crystal	symmetry	functional	remark	result
Cs$_{2}$TeCl$_{4}$I$_{2}$	I4/mmm, #139	DFT-PBEsol	without LO-TO splitting	highest Γ-point phonon frequency 258 cm-1
Au$_{5}$Pt	Cmmm, #65	HISS	-	lowest zone-centre optic mode frequency (negative when imaginary) 70.08 cm-1